Computed values

formula; symmetry; system; theory; vacuum work function [eV]; observed
Fe3Zr2Si; P63/mmc; (11-20) facet; r²SCAN; 4.05; -
La2ZnSb4; P-4m2; (110) surface; r2SCAN+rVV10; 4.02; -
Be2Ti3Si3; Cmcm; (130) facet; r²SCAN; 4.36; -
FeNb4P; P4/mcc; (211) facet, ISPIN = 1; GGA-PBEsol; 4.30; -
hexagonal Fe3Ge; -; (11-20) facet; r²SCAN; 4.20; -
Pd2Ag5Au2; P-1; (1-22) surface; r²SCAN; 4.71; -
Sc4CaO6; Cmcm; (001) facet; r²SCAN; 2.88; -
AlCoFe4; P4/mmm; (103) facet; r²SCAN; 4.71; -
Ni; Fm-3m; (110) surface; r²SCAN; 4.45; work function = 5.04 eV (fcc, single crystal, (110) face, photoemission)
Al2Co3Ge2; Immm; (100) facet; r²SCAN; 4.80; -
Ga3NiHf2; Cm; (010) facet, ISPIN = 1; r²SCAN; 4.46; -
MnBaC; P4/nmm; (001) facet; r2SCAN+rVV10; 3.15; -
In7Pt2Nd; I4/mmm; (114) facet; r2SCAN+rVV10; 4.12; -
Fe13Ge2; P-1; (023) facet; GGA-PBEsol; 4.92; -
Ni9NbSc2; P4/mmm; (113) facet; r²SCAN; 4.43; -
PtMn3; P63/mmc; (20-21) facet; r²SCAN; 4.23; -
Al2Ag9Sr; I41/amd; (110) facet; r²SCAN; 3.71; -
Rh5BaP3; Cmcm; (001) facet; r²SCAN; 2.71; -
Y5Au2; C2/c; (100) surface; r²SCAN; 2.89; -
GaNiTa4; P4/mcc; (332) facet, ISPIN = 1; r²SCAN; 4.42; -
AlVMn2; Fm-3m; (110) facet; r²SCAN; 4.50; -
L12 Ir3Zr; -; (111) facet; r²SCAN; 4.70; -
Y2SiSe; Cmcm; (010) facet; r2SCAN+rVV10; 3.15; -
La2RhSi3; P6/mmm; (20-21) surface; r²SCAN; 3.47; -
CrAl3; I4/mmm; (110) surface; r²SCAN; 4.36; -